Calculated properties

According to r2SCAN, CrTa4NbB6 (#10) has a ΔH_f of -0.53 eV atom⁻¹.

At the TASK level, Ag2ZnSiTe4 (#82) shows a calculated band gap E_g of 1.61 eV.

According to MACE-MPA-0 (machine-learned potential), Sn3Ge7C6 (R3m) has an elastic stiffness c44 of 4.71 GPa and a Hill-averaged Poisson ratio of 0.405.

According to r2SCAN, 87R-SiC (R3m) (-2.4% biaxial strain in the (11-20) plane) has an elastic strain energy of 21.99 meV/atom and a mean in-plane stress σ_∥ (positive = tensile) of -14.60 GPa.

At the PET-OMat-S (machine-learned potential) level, ordered Fe5Al0.5Ga2.5 (#71) (remark: without LO-TO splitting) shows an ω_max(Γ) of 324 cm^-1.

According to PBEsol, Ti3TaCN (#38) has a density of 7.652 g/cm3, a mean nearest-neighbour distance of 2.079 Å, a lattice constant a of 3.063 Å, a length of lattice vector b of 6.998 Å, a c of 7.098 Å and a ⟨d⟩ from the Ta site to its 3 NNs of 2.140 Å.

According to r2SCAN, Al5P2As3 (I-4m2) (at 4 GPa) has a median of the energy distribution of optical transitions of 5.211 eV.

According to r2SCAN+rVV10, SnReS4 (#10) (lattice parameters set to SnReSe4 values) has a density of electronic states g(E) within roughly 0.2 eV on either side of the Fermi level of 0.368 states/eV per atom, a spin polarization P close to the Fermi level of 31.32 % and a largest on-site spin moment of 2.233 Bohr magnetons.